Compound, Case, Method, Remark, Result
NbGe2 on AlGaAs2(001), -, r²SCAN with HSE06 band edges, this method failed a lab check: a barrier's change between two contacts on one III–V crystal; this method failed a lab check: a barrier's change between two nitrides or other such compounds on Si or Ge, electron barrier 1.07 eV; hole barrier 0.67 eV
B_Si at the WSi2(110)/Si(111) interface, impurity sheet density 0.49×10¹⁴ cm⁻², r2SCAN meta-GGA, an idealized interface; this method failed its lab check, shift of the electron barrier (doped less clean) 0.12 eV